Simulation summary

hexagonal Pd<sub>2</sub>AuZn<sub>6</sub> in P-62m was studied in r2SCAN, where its permittivity at 633 nm (ε1) equals -14 and its permittivity at 633 nm (ε2) equals 7.3.
tetragonal Ti<sub>2</sub>VNi in P4/mmm was studied in r2SCAN, where its permittivity at 633 nm (ε1) equals -3.7 and its permittivity at 633 nm (ε2) equals 19.
tetragonal Sc<sub>5</sub>Mg<sub>2</sub>Ni<sub>2</sub>Cu in P4/mbm was studied in r2SCAN, where its permittivity at 633 nm (ε1) equals -4.3 and its permittivity at 633 nm (ε2) equals 14.
Within r2SCAN, orthorhombic V<sub>12</sub>CoSi<sub>3</sub> in Pmmm is found to have a permittivity at 633 nm (ε1) of -6.5 and a permittivity at 633 nm (ε2) of 32.
Within r2SCAN, Ta3Mo2Pd in P4/mmm is found to have a permittivity at 633 nm (ε1) of 4.1 and a permittivity at 633 nm (ε2) of 38.
tetragonal Zr<sub>3</sub>Mo in P4/mmm was studied in r2SCAN, where its permittivity at 633 nm (ε1) equals -3.5 and its permittivity at 633 nm (ε2) equals 19.
Within r²SCAN+rVV10, tetragonal AgSn<sub>2</sub>GeAs<sub>4</sub> in I-42m is found to have a permittivity at 633 nm (ε1) of 13 and a permittivity at 633 nm (ε2) of 11.
Within r2SCAN, hexagonal AcPd<sub>3</sub>Au<sub>2</sub> in P6/mmm is found to have a permittivity at 633 nm (ε1) of -0.46 and a permittivity at 633 nm (ε2) of 22.
Within r2SCAN, cubic CrPd<sub>3</sub>H in Pm-3m is found to have a permittivity at 633 nm (ε1) of -3.8 and a permittivity at 633 nm (ε2) of 11.
Within r2SCAN, monoclinic Mg<sub>3</sub>PdGa in Pm is found to have a permittivity at 633 nm (ε1) of -18 and a permittivity at 633 nm (ε2) of 26.
Mg2Ir2Sn in Immm was studied in r2SCAN, where its permittivity at 633 nm (ε1) equals -2.2 and its permittivity at 633 nm (ε2) equals 16.
Within r2SCAN, orthorhombic HfZrNi<sub>2</sub> in Amm2 is found to have a permittivity at 633 nm (ε1) of -0.39 and a permittivity at 633 nm (ε2) of 21.
orthorhombic SrCu<sub>2</sub>Zn<sub>5</sub> in Immm was studied in r2SCAN, where its permittivity at 633 nm (ε1) equals -21 and its permittivity at 633 nm (ε2) equals 12.
Within r2SCAN, orthorhombic Au<sub>3</sub>InSb in Cmcm is found to have a permittivity at 633 nm (ε1) of -7.4 and a permittivity at 633 nm (ε2) of 20.
tetragonal BaAuSnGe<sub>2</sub> in I4mm was studied in r2SCAN, where its permittivity at 633 nm (ε1) equals -3.9 and its permittivity at 633 nm (ε2) equals 17.
Within r2SCAN, orthorhombic Pd<sub>6</sub>Au<sub>5</sub>S in Immm is found to have a permittivity at 633 nm (ε1) of -6.4 and a permittivity at 633 nm (ε2) of 21.